Relaxed structures from a DFT study of these cases:
- H2 adsorbed on amorphous MoO3 with 4.1 OH per nm² (a model of molybdenum's native oxide), carrying the product of O-H* + Ru(EtCp)(NC4H4) → O-Ru(EtCp)* + pyrrole
- the reaction Ru(EtCp)* + H2 → RuH* + EtCpH on amorphous MoO3 with 4.1 OH per nm² (a model of molybdenum's native oxide), carrying the product of O-H* + Ru(EtCp)(NC4H4) → O-Ru(EtCp)* + pyrrole
- the reaction Ru(EtCp)* + H2 → RuH(EtCp)* + H* (with that H on an atom that held the fragment) on amorphous MoO3 with 4.1 OH per nm² (a model of molybdenum's native oxide), carrying the product of O-H* + Ru(EtCp)(NC4H4) → O-Ru(EtCp)* + pyrrole

They can include metastable forms and reference structures, such as a clean host or a free molecule. Learned potentials proposed many of the starting structures, and made any amorphous part.

A slab (C7H14Mo24O75Ru), relaxed in r2SCAN+rVV10 with the first 43 atoms held:
121
Lattice="13 0 0 -6.5 11.2583 0 0 0 30" pbc="T T F"
O -2.151 4.494 6
O -0.95 9.185 7.229
O 8.567 1.091 7.396
Mo -2.117 4.834 7.626
O -1.539 6.527 7.747
O 6.435 5.624 7.984
O 9.152 5.327 8.115
O -0.499 4.087 8.322
O 10.257 3.019 8.43
O 5.813 8.746 8.506
O 2.169 2.164 8.592
O 3.189 4.625 8.637
Mo -1.074 8.255 8.609
O 0.763 7.199 8.722
Mo 8.963 1.84 8.828
O 2.924 8.847 8.979
O 7.749 3.328 9.081
Mo 7.602 5.463 9.164
O -2.623 8.65 9.317
O 4.824 2.537 9.488
Mo 2.947 3.269 9.6
O 0.022 9.267 9.84
O 9.829 0.616 9.915
O -0.38 1.605 9.937
O 7.693 7.056 9.885
Mo 1.635 8.255 9.87
Mo -0.291 3.282 9.985
O -5.095 9.765 10.029
O 7.378 1.193 10.089
Mo 6.277 8.704 10.109
O -2.503 11.09 10.23
Mo 6.331 2.698 10.397
O 1.331 3.843 10.587
O 6.424 4.612 10.554
O -1.199 6.78 10.633
O 5.244 7.024 10.683
O 5.21 9.742 10.908
Mo -3.538 9.984 10.949
O 9.081 5.018 10.977
O -1.529 3.874 11.064
O 2.178 7.141 11.236
O 3.85 4.557 11.278
O 2.118 9.838 11.312
O 3.051 2.061 11.453
Mo 9.031 0.246 11.62
O 9.12 2.454 11.701
Mo 4.905 5.763 11.892
O -2.713 8.583 11.982
O 5.98 2.434 12.054
Mo 9.693 4.047 12.268
Mo -1.501 7.229 12.257
O -4.083 10.921 12.337
O 7.136 8.313 12.365
O 10.337 0.177 12.649
O 0.159 7.74 12.753
O 7.581 0.535 12.861
O -2.111 5.726 12.943
O 0.95 2.232 13.131
O 6.125 5.16 13.077
O 3.896 6.664 13.094
Mo 2.858 1.736 13.15
Mo 1.958 7.049 13.22
O 4.575 0.722 13.619
O 11.138 3.016 13.552
O 8.634 4.377 13.614
O 3.477 3.129 13.854
O 1.442 5.572 13.851
Mo 6.326 1.167 14.013
Mo 7.116 8.381 14.098
Mo -0.492 2.167 14.261
O -1.85 8.022 14.436
O 2.16 8.181 14.486
O 12.119 0.518 14.556
O 6.599 2.809 14.653
O 5.651 9.132 14.731
O -4.48 9.201 14.747
O 7.313 6.722 14.823
O 2.191 0.809 14.888
Mo 6.782 4.772 14.896
H -2.193 10.769 14.895
H 2.8 9.556 15.062
O 6.592 0.181 15.347
O 3.263 10.382 15.37
O 5.399 4.963 15.792
H 8.566 6.899 15.794
O -2.419 10.405 15.782
O -0.2 2.845 15.877
H -0.954 4.687 15.941
Mo -2.405 8.411 16.016
O -1.624 5.373 16.1
Mo 4.884 10.417 16.219
O 8.116 4.586 16.286
O -3.613 6.929 16.357
Mo -4.33 11.073 16.376
O -6.032 10.654 16.594
Mo 9.796 4.829 16.995
O 11.255 0.667 17.112
O 10.34 3.149 17.146
O -1.131 8.131 17.054
O 4.772 9.194 17.373
O -3.763 9.351 17.381
O 2.526 0.918 17.601
H -4.475 8.795 17.714
Ru -0.899 2.388 17.801
H 1.746 3.199 18.485
O 9.732 5.368 18.601
C 0.789 3.006 18.946
H -0.255 5.002 18.899
C -0.267 3.951 19.149
H 9.447 1.08 19.169
H 0.893 0.81 19.38
C 0.339 1.735 19.435
C -1.353 3.239 19.758
C -0.996 1.875 19.942
H 10.67 3.664 19.937
H 4.975 11.095 20.01
C 9.657 0.98 20.235
C 11.149 0.773 20.471
H 9.094 0.128 20.613
H 9.288 1.873 20.744
H 11.351 0.674 21.545

A slab (C7H16Mo24O75Ru), relaxed in r2SCAN+rVV10 with the first 43 atoms held:
123
Lattice="13 0 0 -6.5 11.2583 0 0 0 30" pbc="T T F"
O -2.151 4.494 6
O -0.95 9.185 7.229
O 8.567 1.091 7.396
Mo -2.117 4.834 7.626
O -1.539 6.527 7.747
O 6.435 5.624 7.984
O 9.152 5.327 8.115
O -0.499 4.087 8.322
O 10.257 3.019 8.43
O 5.813 8.746 8.506
O 2.169 2.164 8.592
O 3.189 4.625 8.637
Mo -1.074 8.255 8.609
O 0.763 7.199 8.722
Mo 8.963 1.84 8.828
O 2.924 8.847 8.979
O 7.749 3.328 9.081
Mo 7.602 5.463 9.164
O -2.623 8.65 9.317
O 4.824 2.537 9.488
Mo 2.947 3.269 9.6
O 0.022 9.267 9.84
O 9.829 0.616 9.915
O -0.38 1.605 9.937
O 7.693 7.056 9.885
Mo 1.635 8.255 9.87
Mo -0.291 3.282 9.985
O -5.095 9.765 10.029
O 7.378 1.193 10.089
Mo 6.277 8.704 10.109
O -2.503 11.09 10.23
Mo 6.331 2.698 10.397
O 1.331 3.843 10.587
O 6.424 4.612 10.554
O -1.199 6.78 10.633
O 5.244 7.024 10.683
O 5.21 9.742 10.908
Mo -3.538 9.984 10.949
O 9.081 5.018 10.977
O -1.529 3.874 11.064
O 2.178 7.141 11.236
O 3.85 4.557 11.278
O 2.118 9.838 11.312
O 3.051 2.061 11.453
Mo 9.028 0.247 11.619
O 9.119 2.453 11.701
Mo 4.906 5.763 11.891
O -2.711 8.584 11.983
O 5.979 2.434 12.053
Mo 9.692 4.047 12.269
Mo -1.502 7.228 12.257
O -4.084 10.92 12.337
O 7.139 8.311 12.364
O 10.334 0.179 12.649
O 0.159 7.736 12.757
O 7.578 0.535 12.86
O -2.112 5.727 12.942
O 0.948 2.228 13.13
O 6.125 5.159 13.077
O 3.895 6.662 13.094
Mo 2.857 1.735 13.15
Mo 1.954 7.033 13.219
O 4.574 0.722 13.618
O 11.138 3.017 13.552
O 8.633 4.376 13.614
O 1.44 5.543 13.818
O 3.473 3.128 13.857
Mo 6.324 1.166 14.012
Mo 7.117 8.379 14.097
Mo -0.494 2.166 14.261
O -1.853 8.019 14.44
O 2.15 8.141 14.508
O 12.113 0.517 14.556
O 6.596 2.808 14.654
O 5.652 9.132 14.728
O -4.48 9.199 14.748
O 7.31 6.721 14.825
O 2.19 0.806 14.886
Mo 6.776 4.771 14.897
H -2.192 10.764 14.897
H 2.797 9.53 15.071
O 6.59 0.178 15.345
O 3.257 10.36 15.368
O 5.392 4.962 15.791
H 8.561 6.899 15.8
O -2.42 10.402 15.784
O -0.197 2.841 15.877
H -0.944 4.705 15.952
Mo -2.408 8.408 16.019
O -1.633 5.376 16.094
Mo 4.88 10.411 16.215
O 8.111 4.585 16.288
O -3.618 6.928 16.362
Mo -4.332 11.072 16.376
O -6.035 10.656 16.594
H 1.547 5.6 16.692
H 1.087 6.15 16.893
Mo 9.793 4.824 16.993
O 11.245 0.663 17.104
O 10.337 3.144 17.135
O -1.132 8.126 17.057
O 4.777 9.191 17.373
O -3.765 9.35 17.383
O 2.526 0.919 17.599
H -4.478 8.794 17.716
Ru -0.905 2.382 17.796
H 1.731 3.212 18.499
O 9.734 5.357 18.6
H -0.288 4.989 18.924
C 0.774 3.004 18.953
H 9.428 1.089 19.186
C -0.292 3.936 19.163
H 0.899 0.805 19.366
C 0.335 1.723 19.429
C -1.373 3.207 19.761
C -1.002 1.845 19.933
H 10.645 3.619 19.942
H 4.968 11.064 19.947
C 9.657 0.942 20.242
C 11.152 0.727 20.443
H 9.101 0.073 20.591
H 9.296 1.81 20.797
H 11.375 0.594 21.509

A slab (C7H16Mo24O75Ru), relaxed in r2SCAN+rVV10 with the first 43 atoms held:
123
Lattice="13 0 0 -6.5 11.2583 0 0 0 30" pbc="T T F"
O -2.151 4.494 6
O -0.95 9.185 7.229
O 8.567 1.091 7.396
Mo -2.117 4.834 7.626
O -1.539 6.527 7.747
O 6.435 5.624 7.984
O 9.152 5.327 8.115
O -0.499 4.087 8.322
O 10.257 3.019 8.43
O 5.813 8.746 8.506
O 2.169 2.164 8.592
O 3.189 4.625 8.637
Mo -1.074 8.255 8.609
O 0.763 7.199 8.722
Mo 8.963 1.84 8.828
O 2.924 8.847 8.979
O 7.749 3.328 9.081
Mo 7.602 5.463 9.164
O -2.623 8.65 9.317
O 4.824 2.537 9.488
Mo 2.947 3.269 9.6
O 0.022 9.267 9.84
O 9.829 0.616 9.915
O -0.38 1.605 9.937
O 7.693 7.056 9.885
Mo 1.635 8.255 9.87
Mo -0.291 3.282 9.985
O -5.095 9.765 10.029
O 7.378 1.193 10.089
Mo 6.277 8.704 10.109
O -2.503 11.09 10.23
Mo 6.331 2.698 10.397
O 1.331 3.843 10.587
O 6.424 4.612 10.554
O -1.199 6.78 10.633
O 5.244 7.024 10.683
O 5.21 9.742 10.908
Mo -3.538 9.984 10.949
O 9.081 5.018 10.977
O -1.529 3.874 11.064
O 2.178 7.141 11.236
O 3.85 4.557 11.278
O 2.118 9.838 11.312
O 3.051 2.061 11.453
Mo 9.031 0.246 11.62
O 9.121 2.453 11.7
Mo 4.905 5.763 11.892
O -2.714 8.582 11.983
O 5.98 2.434 12.054
Mo 9.694 4.047 12.267
Mo -1.501 7.229 12.257
O -4.083 10.92 12.337
O 7.14 8.312 12.362
O 10.338 0.176 12.648
O 0.159 7.744 12.751
O 7.582 0.536 12.862
O -2.11 5.727 12.943
O 0.951 2.231 13.131
O 6.123 5.16 13.081
O 3.891 6.658 13.094
Mo 2.859 1.737 13.151
Mo 1.951 7.036 13.218
O 4.576 0.722 13.619
O 11.139 3.014 13.552
O 8.636 4.375 13.614
O 1.425 5.551 13.822
O 3.479 3.131 13.853
Mo 6.326 1.167 14.013
Mo 7.121 8.38 14.095
Mo -0.492 2.164 14.26
O -1.848 8.022 14.437
O 2.15 8.148 14.503
O 12.118 0.514 14.552
O 6.596 2.81 14.654
O 5.654 9.129 14.726
O -4.477 9.203 14.744
O 7.318 6.721 14.822
O 2.192 0.811 14.889
Mo 6.783 4.773 14.899
H -2.192 10.77 14.897
H 2.798 9.532 15.064
O 6.592 0.181 15.347
O 3.26 10.361 15.362
O 5.403 4.967 15.801
H 8.572 6.896 15.795
O -2.419 10.406 15.784
O -0.2 2.84 15.877
H -0.952 4.678 15.946
Mo -2.403 8.412 16.017
O -1.618 5.368 16.106
Mo 4.881 10.409 16.211
O 8.121 4.585 16.286
H 2.03 4.673 16.389
O -3.608 6.927 16.358
Mo -4.331 11.073 16.376
O -6.035 10.655 16.591
H 2.71 4.765 16.675
Mo 9.8 4.827 16.998
O 11.245 0.661 17.1
O -1.128 8.133 17.055
O 10.342 3.147 17.151
O 4.776 9.19 17.369
O -3.765 9.348 17.379
O 2.523 0.914 17.604
H -4.477 8.791 17.711
Ru -0.9 2.373 17.801
H 1.747 3.149 18.513
O 9.735 5.366 18.604
H -0.23 4.974 18.923
C 0.786 2.965 18.966
H 9.405 1.129 19.156
C -0.259 3.922 19.166
H 0.855 0.764 19.382
C 0.314 1.696 19.441
C -1.359 3.221 19.76
C -1.024 1.85 19.937
H 10.667 3.657 19.932
H 4.908 11.08 19.969
C 9.613 0.996 20.219
C 11.101 0.755 20.448
H 9.035 0.143 20.573
H 9.26 1.88 20.752
H 11.304 0.633 21.519

A slab (C7H14Mo24O75Ru), relaxed in r2SCAN+rVV10 with the first 43 atoms held:
121
Lattice="13 0 0 -6.5 11.2583 0 0 0 30" pbc="T T F"
O -2.151 4.494 6
O -0.95 9.185 7.229
O 8.567 1.091 7.396
Mo -2.117 4.834 7.626
O -1.539 6.527 7.747
O 6.435 5.624 7.984
O 9.152 5.327 8.115
O -0.499 4.087 8.322
O 10.257 3.019 8.43
O 5.813 8.746 8.506
O 2.169 2.164 8.592
O 3.189 4.625 8.637
Mo -1.074 8.255 8.609
O 0.763 7.199 8.722
Mo 8.963 1.84 8.828
O 2.924 8.847 8.979
O 7.749 3.328 9.081
Mo 7.602 5.463 9.164
O -2.623 8.65 9.317
O 4.824 2.537 9.488
Mo 2.947 3.269 9.6
O 0.022 9.267 9.84
O 9.829 0.616 9.915
O -0.38 1.605 9.937
O 7.693 7.056 9.885
Mo 1.635 8.255 9.87
Mo -0.291 3.282 9.985
O -5.095 9.765 10.029
O 7.378 1.193 10.089
Mo 6.277 8.704 10.109
O -2.503 11.09 10.23
Mo 6.331 2.698 10.397
O 1.331 3.843 10.587
O 6.424 4.612 10.554
O -1.199 6.78 10.633
O 5.244 7.024 10.683
O 5.21 9.742 10.908
Mo -3.538 9.984 10.949
O 9.081 5.018 10.977
O -1.529 3.874 11.064
O 2.178 7.141 11.236
O 3.85 4.557 11.278
O 2.118 9.838 11.312
O 3.045 2.059 11.45
Mo 9.024 0.246 11.622
O 9.112 2.458 11.719
Mo 4.912 5.759 11.888
O -2.699 8.588 11.98
O 5.98 2.435 12.052
Mo 9.701 4.046 12.27
Mo -1.482 7.249 12.255
O -4.084 10.914 12.336
O 7.128 8.303 12.36
O 10.331 0.178 12.649
O 0.162 7.775 12.741
O 7.574 0.527 12.857
O -2.069 5.73 12.974
Mo 2.849 1.741 13.15
O 0.939 2.206 13.132
O 6.13 5.151 13.068
O 3.901 6.659 13.101
Mo 1.977 7.05 13.215
O 4.57 0.735 13.62
O 11.156 3.064 13.57
O 8.672 4.407 13.634
O 3.457 3.142 13.849
O 1.419 5.581 13.825
Mo 6.323 1.163 14.015
Mo 7.085 8.387 14.093
Mo -0.494 2.17 14.285
O -1.875 8.012 14.431
O 2.149 8.18 14.487
O 12.059 0.535 14.579
O 6.615 2.801 14.65
H -1.745 5.423 14.735
O -4.505 9.193 14.744
O 5.622 9.165 14.705
O 7.232 6.736 14.838
O 2.192 0.801 14.876
Mo 6.743 4.772 14.903
H -2.198 10.757 14.899
H 2.787 9.554 15.078
O 6.582 0.17 15.345
O 3.242 10.374 15.408
O -1.683 5.322 15.708
O 5.35 4.927 15.786
H 8.476 6.94 15.84
O -2.433 10.394 15.782
O -0.123 2.761 15.905
Mo -2.45 8.398 16.013
Mo 4.878 10.398 16.233
O 8.094 4.604 16.294
O -3.673 6.953 16.349
Mo -4.339 11.079 16.371
O -6.045 10.661 16.587
Mo 9.87 4.732 16.735
O 10.292 3.017 16.819
O -1.191 8.074 17.058
O 11.236 0.625 17.177
O 4.791 9.153 17.364
O -3.784 9.362 17.386
O 2.531 0.926 17.587
Ru -0.969 2.379 17.743
H -4.501 8.811 17.717
O -2.915 5.245 18.332
H 1.666 3.121 18.558
C 0.702 2.888 18.982
H 9.298 1.062 19.067
H -0.367 4.869 19.071
H 0.808 0.666 19.227
C 0.244 1.58 19.329
C -0.364 3.806 19.259
H 4.826 10.925 19.661
C 11.899 1.689 19.84
C -1.464 3.058 19.781
H 10.564 3.47 20.002
C 9.542 0.802 20.099
C 11.036 0.542 20.247
H 2.476 11.169 20.365
H 9.208 1.614 20.747
H 11.278 0.305 21.29

A slab (C7H16Mo24O75Ru, net moment 2 μB), relaxed in r2SCAN+rVV10 with the first 43 atoms held:
123
Lattice="13 0 0 -6.5 11.2583 0 0 0 30" pbc="T T F"
O -2.151 4.494 6
O -0.95 9.185 7.229
O 8.567 1.091 7.396
Mo -2.117 4.834 7.626
O -1.539 6.527 7.747
O 6.435 5.624 7.984
O 9.152 5.327 8.115
O -0.499 4.087 8.322
O 10.257 3.019 8.43
O 5.813 8.746 8.506
O 2.169 2.164 8.592
O 3.189 4.625 8.637
Mo -1.074 8.255 8.609
O 0.763 7.199 8.722
Mo 8.963 1.84 8.828
O 2.924 8.847 8.979
O 7.749 3.328 9.081
Mo 7.602 5.463 9.164
O -2.623 8.65 9.317
O 4.824 2.537 9.488
Mo 2.947 3.269 9.6
O 0.022 9.267 9.84
O 9.829 0.616 9.915
O -0.38 1.605 9.937
O 7.693 7.056 9.885
Mo 1.635 8.255 9.87
Mo -0.291 3.282 9.985
O -5.095 9.765 10.029
O 7.378 1.193 10.089
Mo 6.277 8.704 10.109
O -2.503 11.09 10.23
Mo 6.331 2.698 10.397
O 1.331 3.843 10.587
O 6.424 4.612 10.554
O -1.199 6.78 10.633
O 5.244 7.024 10.683
O 5.21 9.742 10.908
Mo -3.538 9.984 10.949
O 9.081 5.018 10.977
O -1.529 3.874 11.064
O 2.178 7.141 11.236
O 3.85 4.557 11.278
O 2.118 9.838 11.312
O 3.039 2.06 11.445
Mo 9.03 0.244 11.624
O 9.105 2.456 11.704
Mo 4.907 5.762 11.888
O -2.704 8.581 11.981
O 5.982 2.441 12.054
Mo 9.7 4.039 12.268
Mo -1.487 7.238 12.256
O -4.078 10.918 12.338
O 7.134 8.336 12.362
O 10.323 0.173 12.67
O 0.149 7.782 12.741
O 7.578 0.533 12.853
O -2.059 5.709 12.978
Mo 2.86 1.755 13.149
O 6.135 5.153 13.059
O 3.915 6.673 13.101
O 0.959 2.227 13.184
Mo 2.002 7.141 13.222
O 4.585 0.733 13.602
O 11.124 2.993 13.552
O 8.671 4.397 13.634
O 3.493 3.153 13.832
Mo 6.329 1.174 14.008
O 1.459 5.74 13.993
Mo 7.081 8.396 14.096
Mo -0.51 2.142 14.3
O -1.899 7.974 14.427
O 2.213 8.391 14.355
O 12.115 0.49 14.601
O 6.613 2.814 14.652
O 5.588 9.114 14.721
H -1.794 5.417 14.761
O 7.266 6.735 14.813
O -4.543 9.233 14.783
H -2.156 10.71 14.848
O 2.26 0.828 14.892
Mo 6.743 4.781 14.889
H 2.916 9.796 15.158
O 6.594 0.188 15.342
O -1.73 5.309 15.735
O -2.373 10.36 15.741
O 3.314 10.474 15.74
O 5.349 4.958 15.768
H 8.464 6.95 15.817
O -0.242 2.779 15.905
Mo -2.442 8.38 16.013
O 8.08 4.627 16.31
Mo 5.096 10.304 16.327
O -3.7 6.973 16.357
Mo -4.217 11.134 16.4
O -5.935 10.864 16.733
Mo 9.829 4.781 16.796
H 10.258 0.997 17.009
O 10.223 3.049 16.963
O -1.18 8.023 17.048
O 11.166 0.757 17.259
O -3.735 9.384 17.39
H 1.771 3.211 17.494
O 5.109 9.13 17.52
O 2.829 0.957 17.572
H -4.474 8.861 17.722
Ru -1.008 2.584 17.905
H 0.076 5.261 17.989
C 1.041 3.247 18.288
O -2.995 5.355 18.375
C 0.119 4.323 18.523
H 10.934 2.208 18.984
H 1.292 1.241 19.196
C 0.767 2.18 19.174
C -0.735 3.9 19.571
H 11.464 0.043 19.982
C -0.341 2.562 19.985
H -1.562 4.461 19.977
H 6.551 11.125 20.73
C 12.05 0.275 20.873
C -0.91 1.779 21.121
H 11.09 2.158 21.348
H 5.102 11.019 21.723
H -0.291 1.998 21.999

A slab (C7H16Mo24O75Ru), relaxed in r2SCAN+rVV10 with the first 43 atoms held:
123
Lattice="13 0 0 -6.5 11.2583 0 0 0 30" pbc="T T F"
O -2.151 4.494 6
O -0.95 9.185 7.229
O 8.567 1.091 7.396
Mo -2.117 4.834 7.626
O -1.539 6.527 7.747
O 6.435 5.624 7.984
O 9.152 5.327 8.115
O -0.499 4.087 8.322
O 10.257 3.019 8.43
O 5.813 8.746 8.506
O 2.169 2.164 8.592
O 3.189 4.625 8.637
Mo -1.074 8.255 8.609
O 0.763 7.199 8.722
Mo 8.963 1.84 8.828
O 2.924 8.847 8.979
O 7.749 3.328 9.081
Mo 7.602 5.463 9.164
O -2.623 8.65 9.317
O 4.824 2.537 9.488
Mo 2.947 3.269 9.6
O 0.022 9.267 9.84
O 9.829 0.616 9.915
O -0.38 1.605 9.937
O 7.693 7.056 9.885
Mo 1.635 8.255 9.87
Mo -0.291 3.282 9.985
O -5.095 9.765 10.029
O 7.378 1.193 10.089
Mo 6.277 8.704 10.109
O -2.503 11.09 10.23
Mo 6.331 2.698 10.397
O 1.331 3.843 10.587
O 6.424 4.612 10.554
O -1.199 6.78 10.633
O 5.244 7.024 10.683
O 5.21 9.742 10.908
Mo -3.538 9.984 10.949
O 9.081 5.018 10.977
O -1.529 3.874 11.064
O 2.178 7.141 11.236
O 3.85 4.557 11.278
O 2.118 9.838 11.312
O 3.051 2.061 11.453
Mo 9.033 0.246 11.621
O 9.122 2.452 11.702
Mo 4.906 5.763 11.892
O -2.713 8.583 11.982
O 5.98 2.434 12.054
Mo 9.693 4.047 12.268
Mo -1.502 7.228 12.257
O -4.083 10.92 12.337
O 7.135 8.313 12.366
O 10.339 0.176 12.65
O 0.159 7.739 12.754
O 7.582 0.534 12.862
O -2.111 5.726 12.942
Mo 2.858 1.735 13.149
O 0.95 2.231 13.129
O 6.123 5.158 13.08
O 3.896 6.664 13.093
Mo 1.958 7.05 13.22
O 4.575 0.721 13.617
O 11.139 3.017 13.553
O 8.634 4.375 13.614
O 3.476 3.128 13.854
O 1.444 5.573 13.853
Mo 6.325 1.165 14.012
Mo 7.116 8.382 14.1
Mo -0.491 2.167 14.261
O -1.85 8.021 14.436
O 2.161 8.183 14.485
O 12.119 0.518 14.558
O 6.598 2.807 14.654
O 5.652 9.135 14.732
O -4.479 9.2 14.748
O 7.309 6.722 14.826
O 2.19 0.808 14.887
Mo 6.779 4.771 14.9
H -2.193 10.768 14.893
H 2.801 9.558 15.063
O 6.59 0.178 15.345
O 3.263 10.383 15.373
O 5.398 4.96 15.798
H 8.565 6.899 15.797
O -2.419 10.405 15.781
O -0.197 2.846 15.876
H -0.951 4.688 15.941
Mo -2.406 8.411 16.015
O -1.622 5.373 16.101
Mo 4.885 10.418 16.221
O 8.118 4.586 16.287
O -3.613 6.928 16.358
Mo -4.328 11.074 16.376
O -6.031 10.656 16.597
Mo 9.799 4.828 16.996
O 11.256 0.668 17.115
O 10.342 3.148 17.144
O -1.131 8.133 17.053
O 4.774 9.194 17.375
O -3.762 9.351 17.381
O 2.53 0.92 17.599
H -4.476 8.796 17.714
Ru -0.896 2.389 17.8
H 1.748 3.208 18.481
O 9.736 5.366 18.602
C 0.793 3.011 18.943
H -0.257 5.003 18.904
H 9.444 1.108 19.204
C -0.265 3.952 19.151
H 0.906 0.815 19.374
C 0.348 1.737 19.431
C -1.348 3.235 19.76
C -0.985 1.872 19.941
H 10.674 3.656 19.943
H 4.979 11.093 19.993
C 9.671 0.983 20.264
C 11.165 0.767 20.471
H 9.111 0.123 20.631
H 9.312 1.864 20.799
H 11.387 0.655 21.54
H 0.987 2.973 22.422
H 0.477 3.506 22.504

A slab (C7H16Mo24O75Ru), relaxed in r2SCAN+rVV10 with the first 43 atoms held:
123
Lattice="13 0 0 -6.5 11.2583 0 0 0 30" pbc="T T F"
O -2.151 4.494 6
O -0.95 9.185 7.229
O 8.567 1.091 7.396
Mo -2.117 4.834 7.626
O -1.539 6.527 7.747
O 6.435 5.624 7.984
O 9.152 5.327 8.115
O -0.499 4.087 8.322
O 10.257 3.019 8.43
O 5.813 8.746 8.506
O 2.169 2.164 8.592
O 3.189 4.625 8.637
Mo -1.074 8.255 8.609
O 0.763 7.199 8.722
Mo 8.963 1.84 8.828
O 2.924 8.847 8.979
O 7.749 3.328 9.081
Mo 7.602 5.463 9.164
O -2.623 8.65 9.317
O 4.824 2.537 9.488
Mo 2.947 3.269 9.6
O 0.022 9.267 9.84
O 9.829 0.616 9.915
O -0.38 1.605 9.937
O 7.693 7.056 9.885
Mo 1.635 8.255 9.87
Mo -0.291 3.282 9.985
O -5.095 9.765 10.029
O 7.378 1.193 10.089
Mo 6.277 8.704 10.109
O -2.503 11.09 10.23
Mo 6.331 2.698 10.397
O 1.331 3.843 10.587
O 6.424 4.612 10.554
O -1.199 6.78 10.633
O 5.244 7.024 10.683
O 5.21 9.742 10.908
Mo -3.538 9.984 10.949
O 9.081 5.018 10.977
O -1.529 3.874 11.064
O 2.178 7.141 11.236
O 3.85 4.557 11.278
O 2.118 9.838 11.312
O 3.049 2.061 11.453
Mo 9.032 0.246 11.621
O 9.121 2.453 11.7
Mo 4.906 5.763 11.892
O -2.713 8.583 11.982
O 5.98 2.434 12.054
Mo 9.693 4.047 12.268
Mo -1.501 7.229 12.257
O -4.084 10.921 12.337
O 7.136 8.313 12.366
O 10.338 0.175 12.649
O 0.159 7.74 12.753
O 7.582 0.535 12.861
O -2.11 5.726 12.942
Mo 2.858 1.736 13.15
O 0.949 2.232 13.134
O 6.123 5.158 13.08
O 3.896 6.664 13.093
Mo 1.958 7.05 13.22
O 4.575 0.722 13.616
O 11.137 3.015 13.552
O 8.634 4.376 13.613
O 3.477 3.129 13.854
O 1.443 5.573 13.853
Mo 6.325 1.166 14.011
Mo 7.117 8.381 14.099
Mo -0.494 2.167 14.263
O -1.851 8.019 14.436
O 2.161 8.183 14.485
O 12.117 0.518 14.56
O 6.598 2.808 14.654
O 5.653 9.135 14.731
O -4.478 9.199 14.749
O 7.31 6.721 14.825
O 2.193 0.808 14.887
Mo 6.78 4.771 14.898
H -2.191 10.765 14.893
H 2.802 9.557 15.065
O 6.59 0.178 15.344
O 3.265 10.382 15.374
O 5.398 4.961 15.796
H 8.565 6.899 15.796
O -2.417 10.403 15.78
O -0.205 2.844 15.879
H -0.956 4.686 15.944
Mo -2.406 8.409 16.015
O -1.625 5.373 16.103
Mo 4.886 10.417 16.223
O 8.116 4.585 16.286
O -3.615 6.929 16.358
Mo -4.326 11.073 16.376
O -6.029 10.657 16.597
Mo 9.795 4.83 16.999
O 11.258 0.663 17.122
O -1.132 8.129 17.055
O 10.342 3.152 17.154
O 4.779 9.19 17.372
O -3.761 9.351 17.382
O 2.534 0.92 17.598
H -4.475 8.796 17.713
Ru -0.9 2.387 17.806
H 1.741 3.237 18.449
O 9.732 5.372 18.603
C 0.794 3.033 18.925
H -0.278 5.013 18.878
C -0.273 3.965 19.135
H 0.941 0.844 19.376
C 0.372 1.76 19.432
C -1.339 3.24 19.765
C -0.957 1.884 19.953
H 10.678 3.644 19.965
H 4.905 11.126 19.985
H 10.166 1.028 20.427
C 11.224 0.788 20.545
C 11.561 0.581 22.024
H 12.613 0.321 22.152
H 1.144 3.203 22.317
H 0.691 3.789 22.363
H 4.459 11.031 22.438
H 11.365 1.485 22.602
